Calculated properties

At the r2SCAN+SOC level, the (010) surface plane of TaNb2W2Mo (Amm2) (9.0 Å film) shows a workfunction of 4.67 eV.
According to r²SCAN, the (110) surface plane of TaPtCuZn (F-43m) (17.4 Å film) has a workfunction of 4.69 eV.
At the HSE level, the (110) surface plane of Y4ScAg5 (P4/mmm) (9.9 Å film) shows a workfunction of 3.29 eV.
At the r²SCAN level, the (100) surface plane of BaIn2Ir4Sn4 (I-42m) (10.6 Å film) shows a workfunction of 4.21 eV.
According to r2SCAN+rVV10, the (100) surface plane of Mg7Zn2Al2 (C2/m) (10.6 Å film) has a workfunction of 3.82 eV.
According to GGA-PBEsol, a phosphorus dopant on an oxygen site (PO) in a sheet of OsTlOCl4 (1 in 4) has a workfunction of 6.27 eV.
At the GGA-PBEsol level, the (10-10) surface plane of ScMoO2 (R-3m) (3.5 Å film) shows a workfunction of 3.92 eV.
At the HSE level, the (11-20) surface of Sc2BiS (R-3m) (5.7 Å film) shows a workfunction of 3.77 eV.
According to GGA-PBEsol, the (100) surface plane of PrCu2Sn2 (P4/nmm) (6.6 Å film) has a workfunction of 3.76 eV.
At the EV93 level, the (001) surface plane of TbZn3 (Pnma) (4.9 Å film) shows a workfunction of 2.62 eV.
According to GGA-PBEsol, the (10-10) surface plane of Hf2CrB6 (P6/mmm) (13.8 Å film) has a workfunction of 4.45 eV.
According to GGA-PBEsol, a film with its surfaces parallel to the (111) planes of ThPb3 (about 11 Å thick, with Sn for the outermost Pb) has a workfunction of 3.89 eV.